rev-vdW-DF2 gives the reaction SiH2Br* → SiHBr* + H* on Si-terminated tetragonal MoSi2(112) a Si-H distance in the transition state (breaking bond) of 1.78 Å, a magnitude of the transition state's imaginary frequency (rigid slab) of 323 cm-1, a net Bader charge on the adsorbate in the transition state of -0.23 e and a zero-point correction to the forward barrier of -0.06 eV.